Simulation summary

At the rMS-RPBEl level, Be$_2$PN$_3$ (Cmc2$_1$) (+0.75% uniaxial strain along [001]) shows an atomic volume of 8.0 A^3/atom.
At the SOGGA11 level, KAu (Cmcm) shows an atomic volume of 41.2 A^3/atom.
At the GGA-PBEsol level, CaLi$_2$In (Fm$\bar{3}$m) shows an atomic volume of 21.4 A^3/atom.
According to PBE0, NaYRuH$_6$ (F$\bar{4}$3m) has an atomic volume of 9.4 A^3/atom.
At the r²SCAN level, ordered LaSc$_2$In$_{1.5}$Ga$_{1.5}$ (I4/mmm) shows an atomic volume of 23.2 A^3/atom.
According to r2SCAN+SOC, TaPt$_5$ (Cmmm) has an atomic volume of 15.5 A^3/atom.
According to GGA-PBEsol, YCuOTe (P4/nmm) has an atomic volume of 18.0 A^3/atom.
At the GGA-PBEsol level, RbRhF$_6$ (R$\bar{3}$m) shows an atomic volume of 16.4 A^3/atom.